Computed values

When Ge₅Te₆ (R3̄m) is calculated with DFT (r2SCAN), the lowest formation energy of an AB + BA antisite defect pair is 0.74 eV.

When Sb2Si3O9 (P63/m) is calculated with DFT (r2SCAN), the ion-clamped dielectric constant (r²SCAN) is 3.21.

We ran hybrid DFT (HSE06) on Ba3Bi2O8 (R-3m) and found that its n-type Fermi surface complexity factor Nv*K* from HSE06 is 1, its HSE06 conduction-band effective mass in the light-mass direction is 0.35 m₀, its largest principal electron effective mass (HSE06) is 0.46 m₀, its minimum vertical separation between the two lowest conduction bands near the CBM (HSE06) is 0.61 eV, its assured electron complexity factor (HSE06) is 1 and its assured electron density-of-states effective mass (HSE06) is 0.40 m₀.

We ran r2SCAN+rVV10 on the (102) surface plane of defect chalcopyrite zinc gallium selenide and found that its specific surface energy is 0.67 J/m^2.

We ran DFT (r2SCAN) on the strontium aluminum arsenide Sr₃AlAs₃ (Cmce) and found that its net magnetic moment μ is 0.00 μB/atom.

When iron orthogermanate (Fe₂GeO₄) (Fd3̄m) (u: Fe 4) is calculated with r2SCAN+U with 4 eV on Fe, the OER overpotential is 1.27 V, the ΔG_O* − ΔG_OH* is 2.50 eV and the ΔG(*OH) is 0.61 eV.

When FO₄PSn (Pnma) is calculated with DFT (r2SCAN), the E_form is -2.29 eV per atom.

When Ba₂Ni₂Ga intermetallic (R3̄m) is calculated with r2SCAN+rVV10, the bulk elastic modulus is 28 GPa.